Computed values

A H interstitial complexed with a missing O atom in alpha-quartz silicon(IV) oxide (space group P3_221, #154) (charge 0, spin 1/2, about C1 symmetry, nucleus: O with 2 Si at 1.62 to 1.63 Å, 1.63 Å from the atom with the most spin) was studied in DD-PBE0 on HSE06 geometries (remark: this charge is never the stable one), where its ¹⁷O isotropic hyperfine coupling constant equals -54.6 MHz, its ¹⁷O anisotropic hfi parameter (A∥ − a)/2 equals -11.3 MHz, its ¹⁷O quadrupolar coupling constant CQ equals -4.86 MHz and its Voronoi atomic spin population ρ equals 0.067 electrons.
A missing O atom in ferroelectric orthorhombic hafnium dioxide (charge +1, spin 1/2, on the O site with 3 Hf at a mean 2.10 Å, about C1 symmetry, nucleus: O with 3 Hf at 2.05 to 2.14 Å, 3.24 Å from the atom with the most spin, mean of 2 alike) was studied in DD-PBE0 on HSE06 geometries (remark: the electron may be partly the host's own), where its ¹⁷O isotropic hyperfine coupling constant equals -12.4 MHz, its ¹⁷O anisotropic hfi parameter (A∥ − a)/2 equals -3.65 MHz, its ¹⁷O quadrupolar coupling constant CQ equals 1.18 MHz and its Voronoi atomic spin population ρ equals 0.049 electrons.
Interstitial Al in alpha-Al2O3 (space group R-3c) (charge -2, spin 1/2, about C3 symmetry, nucleus: O with 4 Al at 1.82 to 2.00 Å, 3.67 Å from the atom with the most spin, mean of 3 alike) was studied in PBEsol on HSE06 geometries (remark: the state is in doubt), where its ¹⁷O isotropic hyperfine coupling constant equals -1.74 MHz, its ¹⁷O anisotropic hfi parameter (A∥ − a)/2 equals -0.30 MHz, its ¹⁷O quadrupolar coupling constant CQ equals 2.08 MHz and its Voronoi atomic spin population ρ equals 0.002 electrons.